Calculated properties

Q: What does PBEsol give for Pb3P2Se6 in #147?
A: The orientationally averaged effective hole mass (harmonic average) is 0.281 m_e, the polycrystalline shear modulus in the Voigt-Reuss-Hill approximation is 10.77 GPa, the polycrystalline Young's modulus (Hill) is 29.45 GPa, the single-crystal elastic constant C11 is 50.07 GPa, the single-crystal elastic constant C12 is 31.12 GPa and the single-crystal elastic constant C13 is 27.67 GPa.